Task: estimate the HSE result for Ti migration by the interstitial mechanism in monoclinic HfO2 in P21/c (path: the lowest for long-range travel along one line, charge +4) (remark: a rival form or path lies close; not checked against measurements).
Answer: migration volume (positive if pressure raises the barrier) 7.9 Å³, slope of the migration barrier with tensile biaxial strain in the (001) plane 6 meV/% and slope of the migration barrier with tensile strain under uniaxial stress along [100] -70 meV/%

Q: What does GGA-PBEsol give for rutile-phase TiO$_{2}$ doped substitutionally with 1 Be in place of Ti and interstitially with 2 H per 8 formula units (minimum-energy configuration among those examined, no residual stress, sp. gr. P1, rutile parent-cell axes (a ≤ b)) (remark: not checked against measurements; the rutile cell is partly reconstructed)?
A: The lattice constant a is 4.591 Å, the lattice constant b is 4.709 Å, the lattice constant c is 2.923 Å, the volume per formula unit is 31.60 Å³ and the largest deviation of a cell angle from 90° is 0.6 degrees.

Q: What does r2SCAN+rVV10 give for zinc blende AlN with Zn on 25% of the cation sites and V on 12.5% of the cation sites (stress-free, one quasi-random Al30Zn12V6N48 cell) (remark: not checked against measurements)?
A: The energy relative to the wurtzite phase is 35.1 meV per formula unit.

Q: What does PBEsol + Boltzmann transport with a constant mean free path give for orthorhombic AlZr$_{3}$N in Cmcm, no. 63 (r2SCAN-optimized geometry with lattice parameters a < c < b) (remark: not checked against measurements)?
A: The transverse orbital magnetoresistance Δρ/ρ (averaged over three axes, with field times mean free path at 100 T nm) is 1.3 %, the transverse orbital magnetoresistance Δρ/ρ (averaged over three axes, with field times mean free path at 1000 T nm) is 44 %, the longitudinal orbital magnetoresistance Δρ/ρ (averaged over three axes, with field times mean free path at 100 T nm) is 0.57 % and the longitudinal orbital magnetoresistance Δρ/ρ (averaged over three axes, with field times mean free path at 1000 T nm) is 15 %.

Q: What does HSE06 on r2SCAN+rVV10 geometries give for perovskite SrTiO$_{3}$:Zr (5 Zr_Ti per 8 f.u.) (SQS, no configurational averaging, zero stress, space group: P1) (remark: not checked against measurements)?
A: The calculated band gap is 4.27 eV.

Q: What does GGA-PBEsol give for randomly placed interstitial C atoms in Rh in Fm-3m (2.9 per 100 lattice sites)?
A: The density is 12.5 g/cm³ and the volume change from the perfect crystal with as many sites (uncertain by 0.5 points or more) is 1.8 %.

Q: What does ωB97M-V//r2SCAN+rVV10 with a CCSD(T) cluster correction give for the etch step (*O)2Si(OH)2 + HCl(g) → (*O)SiCl(OH)2 + *OH (HCl breaking the Si-O back bond) on amorphous SiO$_{2}$ surface with 4.1 OH nm⁻² (one Si at the site coordinated before the step to O at 1.60, 1.63, 1.64 and 1.64 Å, 1.45 nm² simulation cell) (remark: not checked against measurements; one patch of a glass that a learned potential made; one site of one small amorphous model; the surface is metastable, as it has a lower form)?
A: The adsorption energy before reaction (negative if bound) is -0.31 eV and the reaction energy (from the separated reactants to the product) is 0.12 eV.

Q: What does PBE0-D3(BJ) give for gaseous Cr(CO)6?
A: The dipole moment is 0.00 D, the HOMO energy is -7.42 eV, the calculated HOMO-LUMO gap is 6.05 eV, the zero-point energy is 136.6 kJ/mol, the standard entropy at 298 K is 455 J/(mol K) and the harmonic wavenumber of the strongest infrared band is 2100 cm-1.

Q: What does rev-vdW-DF2//r2SCAN+rVV10 give for the reaction Hf(NEtMe)4 → C12H31HfN4* + H* (by C-H scission; Hf(NEtMe)4 = tetrakis(ethylmethylamido)hafnium) at a full inhibitor layer of butanal (bound by butanal → C4H7O* + ½ H2; 3.8 per nm²) on Ru(0001) (clean surface) (in-plane cell area 1.57 nm²) (remark: not checked against measurements; the inhibitors move aside, over an unknown barrier)?
A: The reaction energy (from the separated reactants to the adsorbed products) is 0.36 eV.

Q: What does BEEF-vdW on rev-vdW-DF2 geometries give for an ordered monolayer of the phosphonic acid C11H25O3P (R-PO(OH)2 → RPO3H* + H*, R = undecyl, H* on a surface anion) on clean TiO$_{2}$ anatase (101) (coverage 3.45 molecules nm⁻², 2 per surface cell) (remark: this kind of calculation missed its lab check; such changes were mostly too negative)?
A: The change in work function on coating (the step in the vacuum level, with no band bending) is -1.28 eV.

Task: estimate the rev-vdW-DF2 result for W in place of one Mo atom 2.5 Å below the Mo(111) surface.
Answer: height of W above the clean surface's top atoms -2.46 Å, displacement of W from the lattice site 0.01 Å, distance from W to the nearest Mo 2.48 Å, Bader charge of W -0.01 e and largest displacement of a host atom 0.03 Å

Q: What does PBEsol ΔSCF on r2SCAN+rVV10 geometries give for a Cl atom (bonded to B, and to Si of the surface; one of 3 alike) of intact adsorbed BCl3 on pristine (0001) facet of β-phase Si$_{3}$N$_{4}$ (coverage = 0.67/nm2) (remark: its lab check passed, but had no case like this; the surface is metastable, as it has a lower form; at best metastable, as a reacted form is lower)?
A: The core-level Cl 2p3/2 binding energy (from the vacuum level of the adsorbate-free surface, calibrated to one measured line) is 206.66 eV.

Task: estimate the harmonic transition-state theory on optB88-vdW//rev-vdW-DF2 result for the reaction cyclo[CH(SiI)CHCHCHCH]* → cyclo[CH(Si)CHCHCHCH]* + I* on Si-terminated hexagonal MoSi2(10-11) (remark: the same calculation in rev-vdW-DF2 missed its lab check on barriers).
Answer: log10 of the forward rate constant in s⁻¹ (200 °C) 7.1, log10 of the forward rate constant in s⁻¹ (300 °C) 8.0 and log10 of the forward rate constant in s⁻¹ (400 °C) 8.7

Task: estimate the r²SCAN result for the PtSi(010)/F/PtSi(010) sandwich (MnP-type PtSi, 7.5 F atoms per nm²) (lower layer first, close-packed rows parallel) (remark: this method missed its lab check; an idealized interface; the parted faces rebuild).
Answer: work of separation (at the weakest cut) 0.83 J/m²

Task: estimate the dielectric-dependent r2SCAN hybrid on r2SCAN geometries result for As on Ga's site at the Ga core of the Frank partial of vacancy type in cubic GaAs (gallium(III) arsenide) in F$\bar{4}$3m, no. 216 (1/3⟨111⟩ partial dislocation, line along ⟨110⟩, fault in the (111) plane, core configuration of lowest energy found, periodic images of the defect 16.0 Å apart along the line) (remark: the same calculation in r2SCAN missed its lab check in Si).
Answer: binding energy to the dislocation (positive if they attract, Fermi level at mid-gap, charge 0 at the core and +1 in the bulk) 2.01 eV

Q: What does r2SCAN+rVV10 give for scandium-doped tetragonal HfO$_{2}$ (space group P42/nmc) with Sc on 12.5% of its cation sites and compensating vacancies on 3.12% of its O sites (on a (001) polar-phase template at -2% epitaxial strain, in its own energetically favored orientation, one Hf$_{28}$Sc$_{4}$O$_{62}$ quasirandom configuration) (remark: the tetragonal cell is distorted, and is tetragonal only on average)?
A: The mean Bader charge of Sc is 2.11 e, the mean Bader charge of Hf is 2.73 e and the mean Bader charge of O is -1.37 e.

Q: What does PBE0-D3(BJ)/SMD//B3LYP-D4 give for the aqueous cleavage of the Ge-O bond of Ge(OH)3-OSiH3 (a cluster model of SiGe's oxide) by water (helped by NH3) (3 extra explicit H2O, [etchant] = 1 M, associative pathway) (remark: this method missed its lab check; the change with temperature is unreliable)?
A: The log10 of the Eyring rate per bond in s⁻¹ (80 °C, 1 mol/L of etchant) is 5.5.

Task: estimate the r²SCAN result for polar orthorhombic (Pca21) ZrO2 with Sn on 6.25% of the cation sites (stress-free, one quasi-random Zr30Sn2O64 cell) (remark: not checked against measurements).
Answer: mean optical permittivity 5.00

Q: What does r2SCAN+rVV10 give for a regular Si-N bond near the interface of Si3N4 on the polar faces of GaN (1.1 Å into the amorphous Si3N4 from interface 2, the N face, (000-1), of GaN against Si3N4, total charge 0, reaction: Si-N + H2O → Si-OH + H-N) (remark: one path at one site in one model; the bonds that change differ from those named; an end point may not be fully relaxed; may include a change elsewhere in the stack; the path dips below its end; not checked against measurements)?
A: The energy of the final state relative to the neutral site alone and H2O in the gas is -0.49 eV.

Q: What does r²SCAN give for non-polar orthorhombic (Pbcn) HfO2 with Zr on 75% of the cation sites, with the dopants filling adjacent cation planes in turn, normal to the polar phase's a axis (Zr$_{24}$Hf$_{8}$O$_{64}$ supercell, cell shape and volume relaxed to zero stress)?
A: The shortest edge of the pseudocubic cell is 4.968 Å, the middle edge of the pseudocubic cell is 5.230 Å and the longest edge of the pseudocubic cell is 5.729 Å.

Q: What does vdW-DF2 give for thiophene adsorbed on bare Co(0001) (adsorbed without dissociation, 1.19/nm²) (remark: at best metastable, as a reacted form is lower in r2SCAN+rVV10)?
A: The shortest bond from adsorbate S to surface Co is 2.35 Å.

Q: What does HSE give for (B, Lu)-codoped w-AlN with B on 8.33% and Lu on 8.33% of cation sites (zero stress, one Al$_{40}$B$_{4}$Lu$_{4}$N$_{48}$ special quasirandom structure (SQS)) (remark: not checked against measurements)?
A: The lattice constant a is 3.123 Å and the lattice constant c is 4.941 Å.

Q: What does rev-vdW-DF2 give for the reaction Ni(CH3N(CH3)CH2C(CH3)O)* → Ni* + CH3N(CH3)CH2C(CH3)O* on Si-terminated NiSi2(111) (remark: this method missed its lab check; the surface itself rearranges; an earlier saddle may be higher)?
A: The activation barrier from the adsorbed reactant is 0.62 eV.

Q: What does harmonic transition-state theory on rev-vdW-DF2 give for the reaction SiF$_{3}$* → SiF$_{2}$* + F* on Ru/Si-terminated CsCl-type RuSi(110) (remark: this method missed its lab check on barriers)?
A: The log10 of the forward rate constant in s⁻¹ (200 °C) is 3.4, the log10 of the forward rate constant in s⁻¹ (300 °C) is 5.0, the log10 of the forward rate constant in s⁻¹ (400 °C) is 6.2 and the log10 of the backward rate constant in s⁻¹ (300 °C, per site at unit coverages) is 10.2.